Computed values

PET-OMat-S (machine-learned potential) predicts that ordered Hf0.75Zr1.25S (Cm) has a G_Hill of 60.46 GPa, a Young's modulus (Voigt–Reuss–Hill average) of 156.3 GPa, a highest Γ-point phonon frequency of the simulation cell of 357.3 1/cm, an alloy formation enthalpy from the P-3m1 parent compounds Zr2S and Hf2S of -0.110 meV per atom, a Poisson's ratio from the Hill-averaged bulk and shear moduli of 0.293 and a v_L (polycrystal) of 5.155 km/s.
rVV10 gives ZrVI6 (P-31m) (remark: not the ground state) a G_Hill of 8.88 GPa, a Young's modulus (Voigt–Reuss–Hill average) of 22.48 GPa, an elastic stiffness constant C11 of 27.65 GPa, an elastic stiffness constant C12 of 7.85 GPa, an elastic stiffness constant C13 of 6.95 GPa and an elastic stiffness constant C33 of 49.69 GPa.
PET-OMAD-S (machine-learned potential) gives ScPdAs (F-43m) a G_Hill of 39.74 GPa, a Young's modulus (Voigt–Reuss–Hill average) of 107.1 GPa, an elastic stiffness constant C11 of 147.4 GPa, an elastic stiffness constant C12 of 102.0 GPa, an elastic stiffness constant C44 of 57.79 GPa and a Poisson's ratio from the Hill-averaged bulk and shear moduli of 0.348.
PET-MAD-S 1.6 (machine-learned potential) gives Rb2AgInI4 (P2/m) a G_Hill of 6.35 GPa, a Young's modulus (Voigt–Reuss–Hill average) of 16.61 GPa, a Poisson's ratio from the Hill-averaged bulk and shear moduli of 0.308, a v_L (polycrystal) of 2.264 km/s, a transverse wave speed c_T in a polycrystalline solid of 1.192 km/s and a Debye characteristic temperature from elastic data of 114.3 K.
Stillinger-Weber (force field) gives ordered CdS0.5Se0.25Te0.25 (P3m1) a G_Hill of 30.33 GPa, a Young's modulus (Voigt–Reuss–Hill average) of 76.42 GPa, an elastic stiffness constant C11 of 92.90 GPa, an elastic stiffness constant C12 of 33.25 GPa, an elastic stiffness constant C13 of 30.75 GPa and an elastic stiffness constant C33 of 102.7 GPa.
PBEsol predicts that NbOsP (F-43m) has a G_Hill of 74.98 GPa, a Young's modulus (Voigt–Reuss–Hill average) of 202.6 GPa, an elastic stiffness constant C11 of 301.8 GPa, an elastic stiffness constant C12 of 189.7 GPa, an elastic stiffness constant C44 of 91.09 GPa and a Poisson's ratio from the Hill-averaged bulk and shear moduli of 0.351.
MACE-MPA-0 (machine-learned potential) gives Hf3NbCN3 (P4/mmm) a G_Hill of 145.1 GPa, a Young's modulus (Voigt–Reuss–Hill average) of 373.0 GPa, an elastic stiffness constant C11 of 504.9 GPa, an elastic stiffness constant C12 of 232.1 GPa, an elastic stiffness constant C13 of 157.9 GPa and an elastic stiffness constant C33 of 509.9 GPa.
PET-OMat-S (machine-learned potential) gives ordered ScTiSi0.5Ge0.5 (Imma) a G_Hill of 51.85 GPa, a Young's modulus (Voigt–Reuss–Hill average) of 131.7 GPa, a highest Γ-point phonon frequency of the simulation cell of 316.5 1/cm, an alloy formation enthalpy from the P4/nmm parent compounds ScTiSi and ScTiGe of 0.771 meV per atom, a Poisson's ratio from the Hill-averaged bulk and shear moduli of 0.270 and a v_L (polycrystal) of 6.183 km/s.
MACE-MPA-0 (machine-learned potential) gives ordered Na0.5Li0.5BeP (P-3m1) a G_Hill of 39.94 GPa, a Young's modulus (Voigt–Reuss–Hill average) of 97.93 GPa, an elastic stiffness constant C11 of 188.9 GPa, an elastic stiffness constant C12 of 48.24 GPa, an elastic stiffness constant C13 of 23.56 GPa and an elastic stiffness constant C33 of 59.12 GPa.
MACE-MPA-0 (machine-learned potential) predicts that ordered Cd0.6Zn0.4S0.8Se0.2 (R3m) has a G_Hill of 16.93 GPa, a Young's modulus (Voigt–Reuss–Hill average) of 45.78 GPa, an elastic stiffness constant C11 of 77.85 GPa, an elastic stiffness constant C12 of 36.73 GPa, an elastic stiffness constant C13 of 34.43 GPa and an elastic stiffness constant C33 of 99.09 GPa.
PET-OMat-S (machine-learned potential) gives Al6P5Sb (P3m1) a G_Hill of 40.10 GPa, a Young's modulus (Voigt–Reuss–Hill average) of 101.8 GPa, an elastic stiffness constant C11 of 127.5 GPa, an elastic stiffness constant C12 of 51.14 GPa, an elastic stiffness constant C13 of 36.73 GPa and an elastic stiffness constant C33 of 156.0 GPa.
PET-OMAD-S (machine-learned potential) gives TiV2N (P4/nmm) a G_Hill of 72.11 GPa, a Young's modulus (Voigt–Reuss–Hill average) of 192.9 GPa, an elastic stiffness constant C11 of 327.0 GPa, an elastic stiffness constant C12 of 134.1 GPa, an elastic stiffness constant C13 of 133.2 GPa and an elastic stiffness constant C33 of 323.7 GPa.
PBEsol predicts that Sr2TlTaO6 (C2/m) has a G_Hill of 50.21 GPa, a Young's modulus (Voigt–Reuss–Hill average) of 134.7 GPa, a Poisson's ratio from the Hill-averaged bulk and shear moduli of 0.341, a v_L (polycrystal) of 5.165 km/s and a transverse wave speed c_T in a polycrystalline solid of 2.535 km/s.
r²SCAN predicts that MgBeSe2 (P-4m2) has a G_Hill of 28.88 GPa, a Young's modulus (Voigt–Reuss–Hill average) of 75.19 GPa, a highest Γ-point phonon frequency of the simulation cell of 507.6 1/cm, a Poisson's ratio from the Hill-averaged bulk and shear moduli of 0.302, a v_L (polycrystal) of 5.243 km/s and a transverse wave speed c_T in a polycrystalline solid of 2.793 km/s.
PET-MAD-S 1.6 (machine-learned potential) gives VMoP2 (Pmc2_1) a G_Hill of 120.2 GPa, a Young's modulus (Voigt–Reuss–Hill average) of 288.9 GPa, a Poisson's ratio from the Hill-averaged bulk and shear moduli of 0.202, a v_L (polycrystal) of 7.181 km/s, a transverse wave speed c_T in a polycrystalline solid of 4.388 km/s and a Debye characteristic temperature from elastic data of 600.2 K.
MACE-MPA-0 (machine-learned potential) gives HfNi2Ge (P63/mmc) a G_Hill of 85.39 GPa, a Young's modulus (Voigt–Reuss–Hill average) of 219.9 GPa, an elastic stiffness constant C11 of 300.2 GPa, an elastic stiffness constant C12 of 141.7 GPa, an elastic stiffness constant C13 of 90.46 GPa and an elastic stiffness constant C33 of 312.1 GPa.
rigid-ion Morse (force field) gives SrCaO2 (I41/amd) a G_Hill of 51.07 GPa, a Young's modulus (Voigt–Reuss–Hill average) of 129.6 GPa, a ΔE (vs. R-3m phase) of 12.16 meV per atom, a Poisson's ratio from the Hill-averaged bulk and shear moduli of 0.268, a v_L (polycrystal) of 6.100 km/s and a transverse wave speed c_T in a polycrystalline solid of 3.433 km/s.
PBEsol predicts that Ca4SOF4 (C2/m) has a G_Hill of 39.96 GPa, a Young's modulus (Voigt–Reuss–Hill average) of 102.5 GPa, a Poisson's ratio from the Hill-averaged bulk and shear moduli of 0.283, a v_L (polycrystal) of 6.528 km/s and a transverse wave speed c_T in a polycrystalline solid of 3.593 km/s.
PET-MAD-S 1.6 (machine-learned potential) predicts that AgCd2InS4 (I-42m) has a G_Hill of 13.01 GPa, a Young's modulus (Voigt–Reuss–Hill average) of 36.28 GPa, an elastic stiffness constant C11 of 66.82 GPa, an elastic stiffness constant C12 of 52.90 GPa, an elastic stiffness constant C13 of 52.56 GPa and an elastic stiffness constant C33 of 64.77 GPa.
PET-MAD-S 1.6 (machine-learned potential) gives Na3H2F (Immm) a G_Hill of 25.65 GPa, a Young's modulus (Voigt–Reuss–Hill average) of 59.05 GPa, a Poisson's ratio from the Hill-averaged bulk and shear moduli of 0.151, a v_L (polycrystal) of 5.695 km/s, a transverse wave speed c_T in a polycrystalline solid of 3.651 km/s and a Debye characteristic temperature from elastic data of 508.5 K.
MACE-MPA-0 (machine-learned potential) predicts that Sr2CaNi3Si6 (C2/m) has a G_Hill of 52.52 GPa, a Young's modulus (Voigt–Reuss–Hill average) of 130.4 GPa, a highest Γ-point phonon frequency of the simulation cell of 351.7 1/cm, an alloy formation enthalpy from the R-3m parent compounds SrNiSi2 and CaNiSi2 of 6.146 meV per atom, a Poisson's ratio from the Hill-averaged bulk and shear moduli of 0.242 and a v_L (polycrystal) of 6.077 km/s.
PBEsol predicts that Sr3Cr2O6 (I4/mmm) has a G_Hill of 69.65 GPa, a Young's modulus (Voigt–Reuss–Hill average) of 175.2 GPa, an elastic stiffness constant C11 of 226.3 GPa, an elastic stiffness constant C12 of 83.45 GPa, an elastic stiffness constant C13 of 64.86 GPa and an elastic stiffness constant C33 of 207.3 GPa.
MACE-MPA-0 (machine-learned potential) predicts that Hf2SiC (P6_3/mmc) has a G_Hill of 100.6 GPa, a Young's modulus (Voigt–Reuss–Hill average) of 250.8 GPa, an elastic stiffness constant C11 of 268.7 GPa, an elastic stiffness constant C12 of 101.6 GPa, an elastic stiffness constant C13 of 112.4 GPa and an elastic stiffness constant C33 of 299.6 GPa.
PET-OMat-S (machine-learned potential) gives Sr2Ir3Au (R-3m) a G_Hill of 54.22 GPa, a Young's modulus (Voigt–Reuss–Hill average) of 142.0 GPa, an elastic stiffness constant C11 of 213.0 GPa, an elastic stiffness constant C12 of 108.5 GPa, an elastic stiffness constant C13 of 72.41 GPa and an elastic stiffness constant C33 of 192.0 GPa.